Computed values

compound & space group & case & theory & result & experimental value \\
\hline
CdYCsSe$_3$ & Cmcm & -2% biaxial strain in the (010) plane & DFT (PBE) & strain energy 5.961 meV per atom; average in-plane normal stress (+ tensile, − compressive) -1.419 GPa & - \\
TiZrSr$_2$O$_6$ & I4/m & - & DFT (PBEsol) & volume per atom 12.7 Å³ per atom & - \\
NiAgF$_4$ & Cmmm & - & DFT-LDA & maximum spin magnetic moment on a single atom 1.078 μB & - \\
2H-SiC & - & - & PET-OMat-S (machine-learned potential) & bulk modulus B$_0$ 209 GPa & SiC (phase not stated): bulk modulus 226 GPa (ceramic, ultrasonic pulse-echo) \\